Calculations on AgVP2Se6 (P1) with r2SCAN+rVV10 yield a formation energy per atom of -0.38 eV/atom.
With r2SCAN, we obtain for Sr3Cu2In3 (Cmcm) a theoretical density of 5.47 g/cm^3, a formation energy with respect to competing phases of 68 meV atom⁻¹, a cohesion energy of 2.90 eV/atom and an electronic DOS g(EF) of 0.65 per eV per atom.